DFT results

Crystal & Symmetry & System & Method & Remark & Result \\
\hline
one rhenium atom on a free-standing, defect-free hexagonal BN monolayer & - & at the transition state for passing through & r²SCAN+rVV10 & - & structural deformation energy of the sheet 11.84 eV \\
aqueous oxidation of the Si-H bond of Si(SiH3)(NH2)(OH)-H (a cluster model of silicon with nitrogen) by HO2⁻ & - & 3 further explicit waters, etchant at 1 mol/L, an alternative to the lowest path found, multistep oxidation & ωB97M-V/SMD//B3LYP-D4 & this method missed its lab check; rough, as a constrained structure stands in for a saddle; probably too high, as this functional overestimates saddles with a long O-O bond & activation free energy at 25 °C (largest rise from the reactants or any earlier minimum) 67.6 kJ/mol \\
regular Si-Si bond with added 2 H near the interface of SiO2 on Si(001) & - & 0.2 Å into the amorphous SiO2 from interface 2 & HISS & one site in one model; not checked against measurements & energy change on passivation, with atoms exchanged with H2 molecules and the Fermi level at the centre of the silicon band gap (negative if energy is released) 0.43 eV \\
amorphous In-Ga-Zn-O (In:Ga:Zn = 2:2:1) & - & In atom (bonded to 6 O at 2.12 to 2.27 Å), defect-free, quenched sample 1 & r²SCAN with semicore states & such values missed their lab check, which had only other elements; a learned potential made the glass & ¹¹⁵In quadrupolar coupling constant C_Q 182 MHz \\
clean GaAs(001)-c(4×4)α surface & - & neutral P atom on As's site, 1.28 nm² cell & r²SCAN+rVV10 & this method missed its lab check & segregation energy from the eighth atomic layer to the sixth atomic layer (negative if favourable) 0.01 eV \\
second intermediate that forms as water, with the help of H3PO4, splits the Si–N bond of the silicon nitride model cluster Si(NH2)2(OH)-NH2 in aqueous solution & - & 3 further explicit waters, etchant at 1 mol/L, associative path; at this point: adduct & B3LYP-D4/C-PCM & - & silicon–nitrogen separation along the bond to the leaving group 1.940 Å \\
the reaction cyclo[C(O)CCHCHCH]* → CHCHCHCCO* on Cu(111) & - & - & harmonic transition-state theory on r²SCAN+rVV10//rev-vdW-DF2 & the same calculation in rev-vdW-DF2 missed its lab check on barriers & log10(k1/s⁻¹), forward step, T = 200 °C -1.2; log10(k1/s⁻¹), forward step, T = 300 °C 1.4; log10(k1/s⁻¹), forward step, T = 400 °C 3.3; log10(k_−1/s⁻¹), reverse step, T = 300 °C 5.6 \\
bare α-Al2O3(0001) & - & C atom (bonded to 3 H and C; one of 8 alike) of intact adsorbed Ti(OiPr)4, coverage 0.73 per nm² & HSE06 ΔSCF on r²SCAN+rVV10 geometries & its lab check passed, but had no case like this & C 1s XPS binding energy referred to the vacuum level of the surface before adsorption and calibrated to a single measured peak 289.96 eV \\
trimethylsilylated α-cristobalite SiO2(101) (2.4 OSiMe3/nm², 2.4 OH/nm²) & - & Si atom (in C3H9Si; bonded to 3 C, and to O of the surface) of the adsorbed product of the step O-H* + SiMe3(NMe2) → O-SiMe3* + HNMe2, coverage 0.61 per nm² & HSE06 ΔSCF on r²SCAN+rVV10 geometries & not checked against measurements; one of several forms of this termination; the product may have lower forms & Si 2p3/2 core-level shift relative to Si bonded to N and 3 C in gas-phase SiMe3(NMe2) -0.19 eV \\
Pca2_1 ZrO2 (111) slab in vacuum (10 cation layers) & - & polar axis c, with 4 H2O taken up on each face and 1 × (H⁺ taken off on the positive face and H⁺ added on the negative face) per 46 Å² cell & r²SCAN+rVV10 & not checked against measurements & mean metal–OH distance for OH bonded to 2 metal atoms at the negative polar face 2.22 Å; ⟨q_Bader⟩ for OH coordinated by 2 cations on the negative polar face -0.71 e; mean Bader charge of H2O bound to no cations (at the polarization's negative face) -0.02 e; d_avg(H2O–cation) for 1-coordinate H2O at the negative polar surface 2.36 Å; average QTAIM charge of H2O with 1 cation neighbor at the surface with negative polarization charge 0.00 e \\
otherwise H-terminated Si(110) & - & band of the Si-H stretch of SiH bonded to Ge and two Si (one mode per cell) at the reacting site after the step SiH2Cl2(g) → SiHCl2* + H* (at two bonded surface atoms (bare Ge and bare Ge)), 1.3 nm² cell & r²SCAN+rVV10 & the product may have lower forms & d_avg of the bonds involved in the stretching mode 1.492 Å; Cartesian IFC between the bonded atoms in the bond direction 16.1 eV/Å² \\
the gas-phase dissociative ionization e⁻ + SeBr3 → SeBr2 + Br⁺ + 2 e⁻ & - & - & B2GP-PLYP-D3(BJ)//ωB97X-D3(BJ) & not checked against measurements & Eth (thermochemical, 0 K) 12.38 eV \\
H2O2 on an unpassivated Si0.5Ge0.5(100) film surface, buckled dimers, primitive (2×2) reconstruction & - & coverage 0.82 per nm², reacted: split into OH (on Ge and Si) and OH (on Si), 1 O-O bond opened & r²SCAN+rVV10 & this method missed its lab check; one random arrangement of the alloy; other products may be lower & E_ads for reactive adsorption from the gas phase (negative if exothermic) -6.22 eV \\
hexagonal Hf6PtAl2 & P-62m, No. 189 & r2SCAN structure & r²SCAN with spin–orbit coupling + Boltzmann transport with a constant mean free path & the same calculation in r2SCAN missed its lab check; so anisotropic that a polycrystal's value can lie far from the mean & initial slope dρ_H/dB of the ordinary Hall resistivity for B ∥ a at 295 K (negative if electron-like) -2.79 ×10⁻¹⁰ m³/C; ordinary weak-field Hall coefficient at 295 K with the field along the c axis (negative for electron-like carriers) 19.9 ×10⁻¹⁰ m³/C; 295 K ordinary Hall coeff. (low field, avg. over directions, − for electrons, + for holes) 4.78 ×10⁻¹⁰ m³/C \\
monoclinic InGaZnO4 & P2/m, No. 10 & Ag at the Ga position, with its cations ordered, in its lowest form at each charge & HSE06 hybrid DFT & the supercell may bias an open shell's anisotropy; not checked against measurements & (0/-1) charge transition level above the VBM at -1.5% hydrostatic volume change 1.576 eV; (0/-1) charge transition level above the VBM at +1.5% hydrostatic volume change 1.506 eV; (0/-1) charge transition level above the VBM at -2% biaxial strain in the (001) plane 1.592 eV; (0/-1) charge transition level above the VBM at +2% biaxial strain in the (001) plane 1.478 eV; CTL (0/-1) referenced to the valence band edge at -1% strain, uniaxial loading along [100] 1.533 eV; CTL (0/-1) referenced to the valence band edge at +1% strain, uniaxial loading along [100] 1.553 eV \\
W (110), bare & - & AlCl3 adsorbed on a full inhibitor layer of (dimethylamino)trimethylsilane (bound by SiMe3(NMe2) → SiC5H14N* + ½ H2; 2.0 per nm²), less one molecule per cell,, 1.48 nm² cell & optB88-vdW//r²SCAN+rVV10 & not checked against measurements & adsorption energy of the intact molecule, negative when bound -2.90 eV \\
gas-phase ion-pair formation e⁻ + Zr(NMe2)2(OH) → Zr(NMe2)(OH)⁺ + NMe2⁻ + e⁻ & - & - & B2GP-PLYP-D3(BJ)//ωB97X-D3(BJ) & not checked against measurements & Eth (thermochemical, 0 K) 9.19 eV \\
vapor-phase conversion of AlCl3 and AlH3 into AlHCl2 and AlH2Cl by exchange of ligands & - & - & ωB97X-D3(BJ) & - & length of the new aluminum–hydrogen bond in the first reaction product 1.56 Å; Mayer bond order (MBO) of the newly formed Al–H bond in the first product 0.96; Hirshfeld charge of Al in the first product 0.54 e; d(Al–Cl) of the new bond in the second product 2.10 Å; Mayer bond order of the new Al-Cl bond in the second product 1.18; Hirshfeld charge on Al in the second product 0.52 e \\
0.25 ML O(hcp)/Ru(0001)-(2×2) & - & C atom (bonded to H, 2 C and Ru; C-C 1.42 to 1.51 Å, C-Ru 2.21 Å; one of 3 alike) of intact adsorbed (benzene)(1,3-cyclohexadiene)ruthenium, coverage 0.99 per nm² & RPBE ΔSCF on r²SCAN+rVV10 geometries & its lab check passed, but had no case like this; the hole is probably overscreened in this small cell & C 1s XPS peak position on a Fermi-referenced binding-energy scale calibrated with one measured line 284.04 eV \\
a-Si:H supercell of composition H12Si108 (hydrogen atomic fraction 10%) & - & reaction Si-Si + NH3 → Si-NH2 + H-Si of one molecule with one Si-Si bond, at one 2.37 Å bond picked as typical, with the attacked Si bonded to 4 Si, and the leaving Si to 4 Si at angles of 90°, 96° and 116° to the bond & r²SCAN+rVV10 & barely checked against measurements; a learned potential made the glass; some cells of the glass have a lower form; probably about 0.2 eV too low, to judge by coupled cluster on molecules; the highest of 2 saddles & E(TS) − E(free molecule) − E(empty glass) 2.75 eV \\
CsCl-type LuHg & - & r2SCAN structure & LAK + Boltzmann transport with a constant mean free path & the same calculation in r2SCAN missed its lab check & ordinary Hall coefficient for ωcτ ≪ 1 at 295 K (RH < 0 for electrons) 0.982 ×10⁻¹⁰ m³/C \\
AlCp adsorbed on Al/Ni-terminated NiAl(110) & - & - & rev-vdW-DF2 & - & smallest bond length between Al of the adsorbate and Ni of the surface 2.38 Å; nearest-neighbor distance from adsorbate Al to surface Al 2.84 Å; Al-C bond length of the adsorbed species 2.25 Å; largest C-C bond length inside the adsorbate 1.43 Å \\
aqueous cleavage of the Si-Si bond of SiH(OH)-SiH2 in the ring SiH(OH)(SiH2)3 (a cluster model of amorphous silicon) by F⁻ & - & 3 further explicit waters, etchant at 1 mol/L, associative path & PBE0-D3(BJ)/SMD//B3LYP-D4 & this method missed its lab check; in ωB97M-V/SMD it lies below a neighboring minimum, so is no barrier from that side & relative Gibbs energy of TS2 (Si-Si cleavage, 25 °C, separated reactants = 0) 20.7 kJ/mol \\
amorphous In-Ga-Zn-O (In:Ga:Zn = 1:3:6) & - & hydroxyl's O at interstitial H (charge +1) & r²SCAN with half a core hole & such values missed their lab check; a learned potential made the glass; some sites aren't minima in HSE06; some sites include a lasting rearrangement of the glass & mean O K-edge absorption centroid energy of the 3 O atoms bonded to 1 In and 2 Zn (window 528–548 eV, broadening 1 eV, energy scale calibrated to the measured peak of ZnO) 540.08 eV; centre of gravity of the oxygen K-edge absorption spectrum over 528–548 eV, with 1 eV broadening and calibration to the measured peak of ZnO, averaged across the 3 sites with 3 Zn as bonded neighbours 540.16 eV; mean shift of the O K-edge absorption onset relative to the same atom in the defect-free structure (15 sites) 2.09 eV; shift in the O K-edge onset energy relative to the same atom in the defect-free structure, lowest value among 15 sites 1.04 eV; shift in the O K-edge onset energy relative to the same atom in the defect-free structure, highest value among 15 sites 2.58 eV; 1σ dispersion of the change in onset position of the oxygen K absorption edge over 15 sites 0.42 eV \\